DFT results

When gallium monoselenide (P-6m2) is calculated with PBE+D3(BJ) (remark: without LO-TO splitting), the highest Γ-point phonon frequency is 302 cm^-1. In the lab, GaSe (P-6m2) shows a highest zone-centre phonon of 308 cm⁻¹ (ε, 298 K, A1' mode, Raman). When SnSi3 (Fmm2) is calculated with DFT-LDA (remark: without LO-TO splitting), the highest Γ-point phonon frequency is 487 cm^-1. When hafnium zirconate (Pc) (ε_biax = +1% in the (010) plane, all other strains zero) is calculated with DFT (PBEsol) (remark: without LO-TO splitting), the highest Γ-point phonon frequency is 734 cm^-1. We ran MACE-MPA-0 (machine-learned potential) on Nb3MoSi4 (Pm) (remark: without LO-TO splitting) and found that its highest Γ-point phonon frequency is 369 cm^-1.